Calculated properties

CWZr [#156] / PW91 (remark: doubtful: it includes the strain energy of another functional's geometry) / energy of formation: -0.40 eV/atom
Ge₂LaNi₂ [#139] / WC / density of states within about 0.2 eV of the Fermi level: 0.787 states/eV per atom
As₅Ga₇N₂ [#160] / PBE / density of states within about 0.4 eV of the Fermi level: 0.094 states/eV per atom
O₂SnZn [#6] / PBE+rVV10L / calculated smallest direct gap: 1.156 eV
CGeSn₂ [#160] / PET-OMAD-S (machine-learned potential) / energy of formation: 0.62 eV/atom
AlC₄Hf₆Si [#187] / PBE / volume: 15.0 Å³/atom
MoN₂Ta [#187] / LDA / density of states within about 0.2 eV of the Fermi level: 0.432 states/eV per atom / mean Fermi velocity: 5.008 10⁵ m/s
Al₂BGaN₄ [#40] / PET-OMat-S (machine-learned potential) / volume: 9.6 Å³/atom